interstitial H near the interface of HfO2 on Ge(001), 3.8 Å into the amorphous HfO2 from interface 1, the upper (001) face of Ge against HfO2, bonded to 1 O at charge +1, bonded to 3 Hf at charge -1 by HSE06 (remark: one site in one model; its rebonding leaves an atom further out short of a bond) -> net spin moment (charge state 0) 1 μB, length of the H atom's shortest bond, to Hf (charge state 0) 2.127 Å, intrinsic atomic orbital (IAO) charge of the H atom (charge state 0) -0.32 e, largest Hirshfeld spin of one atom, on Ge (charge state 0) 0.41 μB
nitrogen interstitial close to the SiO2/Si3N4 interface, in Si3N4 (amorphous), d = 1.3 Å from interface 1, bonded neighbours 1 N + 1 Si and 1 N + 2 Si in charge states +1 and -1, respectively by HSE06 (remark: one site in one model) -> net spin moment (charge state 0) 1 μB, length of the N atom's shortest bond, to N (charge state 0) 1.341 Å, intrinsic atomic orbital (IAO) charge of the N atom (charge state 0) -0.54 e, largest Hirshfeld spin of one atom, on N (charge state 0) 0.55 μB
near-interfacial H_i defect in an a-Al2O3/a-SiO2 stack, site in a-SiO2 at 0.7 Å from interface no. 1, bound to 1 O in the +1 state and to 2 Al in the -1 state by HSE06 (remark: one site in one model) -> net spin moment (charge state +1) 0.00 μB, length of the H atom's shortest bond, to O (charge state +1) 0.997 Å, intrinsic atomic orbital (IAO) charge of the H atom (charge state +1) 0.41 e
SiO2 on Si0.5Ge0.5(001) strained to the silicon lattice, Si dangling bond (backed by two Si and one Ge, a centre of the Pb family) with added F near the interface, 0.9 Å from interface 1 on the Si0.5Ge0.5 side by HSE06 (remark: one site in one model; the passivant doesn't stay bonded at the defect; the defect moves or rebonds away from this site; its rebonding leaves an atom further out short of a bond; its depth differs with its charge) -> net spin moment (charge state -2) 0.00 μB, length of the F atom's shortest bond, to Si (charge state -2) 1.589 Å, intrinsic atomic orbital (IAO) charge of the F atom (charge state -2) -0.54 e
isolated Cl2 molecule on an unsupported 1H-MoS2 monolayer containing a vacancy of one Mo together with all six of its S neighbours, chemisorbed, molecule dissociated by RPBE-D3(0) on r2SCAN+rVV10 geometries (remark: one such state, which may not be the lowest) -> net spin moment 0.00 μB, size of the largest atomic moment that opposes the main one (in its PAW sphere) 0.16 μB, size of the largest atomic moment (in its PAW sphere) 0.23 μB
O vacancy near the interface of HfO2/SiO2 on Si(001), 0.1 Å into the amorphous HfO2 from interface 3, the second SiO2/HfO2 interface, bonded to 2 hafnium and 1 silicon atoms by HSE06 (remark: one site in one model) -> net spin moment (charge state 0) 0.00 μB, shortest distance across the vacancy, Si-Hf (charge state 0) 3.01 Å
O vacancy with 2 added H atoms near the monoclinic HfO2(001)/amorphous SiO2 interface, distance to interface 1 = 0.2 Å, in m-HfO2 by HSE06 (remark: one site in one model) -> net spin moment (charge state +2) 0.00 μB
a Ga vacancy with added H near the interface of pseudomorphic Al0.25Ga0.75N on GaN(0001), 4.2 Å into the Al0.25Ga0.75N from interface 1, the Ga face, (0001), of GaN against Al0.25Ga0.75N by HSE06 (remark: one site in one model) -> net spin moment (charge state 0) 2 μB, length of the H atom's shortest bond, to N (charge state 0) 1.024 Å, intrinsic atomic orbital (IAO) charge of the H atom (charge state 0) 0.31 e, largest Hirshfeld spin of one atom, on N (charge state 0) 0.72 μB
F-decorated V_N near the interface between Si3N4 and the polar GaN surfaces, depth 1.4 Å in the GaN, Ga-polar (0001) face against Si3N4, interface 1 by HSE06 (remark: one site in one model) -> net spin moment (charge state +1) 1 μB, length of the F atom's shortest bond, to Ga (charge state +1) 1.978 Å, intrinsic atomic orbital (IAO) charge of the F atom (charge state +1) -0.42 e, largest Hirshfeld spin of one atom, on Ga (charge state +1) 0.34 μB
O interstitial near the SiO2/4H-SiC(11-20) interface, 1.4 Å into the 4H-SiC from interface 1, bonded to 2 Si at charge +2, bonded to 3 Si at charge -2 by HSE06 (remark: one site in one model; the defect moves or rebonds away from this site) -> net spin moment (charge state -1) 1 μB, length of the O atom's shortest bond, to Si (charge state -1) 1.579 Å, intrinsic atomic orbital (IAO) charge of the O atom (charge state -1) -0.94 e, largest Hirshfeld spin of one atom, on Si (charge state -1) 0.50 μB
O-vacancy defect near the interface between HfO2 and GaN(0001), 3.3 Å from the Ga-face GaN (0001) interface (interface 1) into the amorphous HfO2, bonded to 4 Hf by HSE06 (remark: one site in one model; the defect moves or rebonds away from this site) -> net spin moment (charge state +2) 0.00 μB, shortest distance across the vacancy, Hf-Hf (charge state +2) 3.32 Å
Zn on Si's site near the interface of amorphous SiO2 on amorphous InGaZnO4 (model 2), d = 1.6 Å from interface 2 into a-SiO2, local coordination 4 × O by HSE06 (remark: one site in one model) -> net spin moment (charge state +2) 0.00 μB, length of the Zn atom's shortest bond, to O (charge state +2) 1.784 Å, intrinsic atomic orbital (IAO) charge of the Zn atom (charge state +2) 1.53 e
H_i in the interfacial region of SiO2 on Si(110), site in a-SiO2 at 3.0 Å from interface no. 2, bound to 1 O in the +1 state and to 1 Si in the -1 state by HSE06 (remark: one site in one model) -> net spin moment (charge state +1) 0.00 μB, length of the H atom's shortest bond, to O (charge state +1) 0.997 Å, intrinsic atomic orbital (IAO) charge of the H atom (charge state +1) 0.43 e
Ga dangling bond with N_3 back-bonding and an added Cl, near the SiO2/Al0.25Ga0.75N interface on the polar faces, 0.6 Å inside Al0.25Ga0.75N from interface 1, where its (0001) metal face meets SiO2 by HSE06 (remark: one site in one model; the passivant doesn't stay bonded at the defect; the defect moves or rebonds away from this site) -> net spin moment (charge state 0) 0.00 μB, length of the Cl atom's shortest bond, to Ga (charge state 0) 2.343 Å, intrinsic atomic orbital (IAO) charge of the Cl atom (charge state 0) -0.15 e
F-decorated V_O near the interface between SiO2 and the polar GaN surfaces, depth 1.2 Å in a-SiO2 from interface 1 with the Ga face (0001) of GaN by HSE06 (remark: one site in one model) -> net spin moment (charge state -1) 0.00 μB, length of the F atom's shortest bond, to Si (charge state -1) 1.706 Å, intrinsic atomic orbital (IAO) charge of the F atom (charge state -1) -0.46 e
one F atom on free-standing graphene with a divacancy rebuilt as three pentagons and three heptagons, at the penetration transition state by HSE06-D3(BJ) on r2SCAN+rVV10 geometries (remark: bonds of the sheet break open; the spin state depends on the k-mesh) -> net spin moment 1 μB
a-La2O3/a-SiO2 interface with a nearby oxygen vacancy, d = 2.4 Å from interface 1 into a-La2O3, local coordination 3 × La by HSE06 (remark: one site in one model) -> net spin moment (charge state +1) 1 μB, shortest distance across the vacancy, La-La (charge state +1) 4.15 Å, largest Hirshfeld spin of one atom, on La (charge state +1) 0.21 μB
interstitial O near the interface of Al2O3 on GaN(0001), 0.0 Å into the GaN from interface 2, the N face, (000-1), of GaN against Al2O3, bonded to 3 Ga at charge +2, bonded to 3 Al at charge -2 by HSE06 (remark: one site in one model) -> net spin moment (charge state 0) 0.00 μB, length of the O atom's shortest bond, to N (charge state 0) 1.433 Å, intrinsic atomic orbital (IAO) charge of the O atom (charge state 0) -0.58 e
interstitial Ni atom in a-SiC:H with 42% H, defect charge 0, ensemble average over cells by r2SCAN (remark: the glass is a bond-switching model) -> net spin moment (at the start of migration) 0.0 μB, distance from Ni to its nearest atom (at the start of migration) 1.77 Å, strain energy of the glass (at the start of migration) 1.78 eV
Al on Ga's site with added H near the interface of amorphous Al2O3 on β-Ga2O3(-201), 7.0 Å deep, β-Ga2O3 side of interface 1 by HSE06 (remark: one site in one model; its depth differs with its charge) -> net spin moment (charge state +1) 0.00 μB
one Br atom on free-standing graphene with a divacancy whose 4 rim atoms are replaced by N and O in turn, at the penetration transition state by RPBE-D3(0) on r2SCAN+rVV10 geometries (remark: bonds of the sheet break open) -> net spin moment 0.77 μB
O vacancy near the o-Hf0.5Zr0.5O2(100)/a-Al2O3 interface, d = 3.4 Å from interface 1 into a-Al2O3, local coordination 3 × Al by HSE06 (remark: one site in one model) -> net spin moment (charge state 0) 0.00 μB, shortest distance across the vacancy, Al-Al (charge state 0) 2.56 Å
Si vacancy near the interface of nitrided SiO2 on Si0.75Ge0.25(110) strained to Si, d_int = 8.5 Å in Si0.75Ge0.25 (interface #1), 1NN shell: 3 Ge, 1 Si by HSE06 (remark: one site in one model) -> net spin moment (charge state +1) 1 μB, shortest distance across the vacancy, Ge-Ge (charge state +1) 3.39 Å, largest Hirshfeld spin of one atom, on Si (charge state +1) 0.42 μB
near-interfacial As vacancy in the HfO2/GaAs(001) heterostructure (Ga-terminated substrate), 1.8 Å deep in GaAs, measured from interface 1 (upper cation-terminated (001) face of GaAs against HfO2), 4 Ga neighbours by HSE06 (remark: one site in one model) -> net spin moment (charge state -2) 1 μB, shortest distance across the vacancy, Ga-Ga (charge state -2) 2.58 Å, largest Hirshfeld spin of one atom, on Ga (charge state -2) 0.24 μB
Ga on Hf's site near the interface of amorphous HfO2 on amorphous In3GaZn2O8, 1.4 Å into the amorphous HfO2 from interface 1, at a site bonded to 6 O by HSE06 (remark: one site in one model) -> net spin moment (charge state -1) 0.00 μB, length of the Ga atom's shortest bond, to O (charge state -1) 1.901 Å, intrinsic atomic orbital (IAO) charge of the Ga atom (charge state -1) 1.06 e
N dangling bond (backed by two Ga and one Al) with Se in place of the N near the interface of Al2O3 on Al0.25Ga0.75N(0001), depth 1.3 Å in the Al0.25Ga0.75N, N-polar (000-1) face against Al2O3, interface 2 by HSE06 (remark: one site in one model) -> net spin moment (charge state +1) 1 μB, length of the Se atom's shortest bond, to Al (charge state +1) 2.388 Å, intrinsic atomic orbital (IAO) charge of the Se atom (charge state +1) 0.09 e, largest Hirshfeld spin of one atom, on Se (charge state +1) 0.36 μB
OH on Se's site in free-standing monolayer SnSe (puckered) by HSE06 (remark: such sites, shapes and spins missed their lab check) -> net spin moment (charge +1) 0.0 μB, net spin moment (charge 0) 1 μB, net spin moment (charge -1) 0.0 μB, net spin moment (charge -2) 1 μB
normal Si-Si bond close to the SiO2/Si0.25Ge0.75(001) interface, with the Si0.25Ge0.75 relaxed, 0.4 Å into the Si0.25Ge0.75 from interface 1, at a site bonded to 1 Ge + 1 O + 2 Si by HSE06 (remark: one site in one model) -> net spin moment (charge state 0) 0.00 μB, shortest distance across the site, Si-Si (charge state 0) 2.34 Å
As dangling bond (backed by two Ga and one As) with O in place of the As near the interface of Al2O3 on As-terminated GaAs(001), 1.2 Å inside GaAs from interface 2, where its bottom As-terminated (001) surface meets Al2O3 by HSE06 (remark: one site in one model) -> net spin moment (charge state 0) 0.00 μB, length of the O atom's shortest bond, to Al (charge state 0) 1.704 Å, intrinsic atomic orbital (IAO) charge of the O atom (charge state 0) -0.89 e
In vacancy near the Al2O3/cation-terminated In0.5Ga0.5As(001) interface, 6.4 Å into the In0.5Ga0.5As from interface 2, the lower cation-terminated (001) face of In0.5Ga0.5As against Al2O3, at a site bonded to 4 As by HSE06 (remark: one site in one model) -> net spin moment (charge state -1) 0.00 μB, shortest distance across the vacancy, As-As (charge state -1) 2.73 Å
one Cl atom on free-standing graphene with a 21.8° tilt boundary of pentagons and heptagons, at the transition state for passing through by r2SCAN+rVV10 (remark: bonds of the sheet break open) -> net spin moment 0.00 μB
freestanding 2H-phase WSe2 monolayer with one W atom replaced by Mo under 4% in-plane biaxial tension by HSE06 (remark: such sites, shapes and spins missed their lab check) -> net spin moment (charge 0) 0.0 μB, distance from the Mo atom to its nearest neighbour, Se (charge 0) 2.55 Å, Bader charge of the Mo atom (charge 0) 1.06 e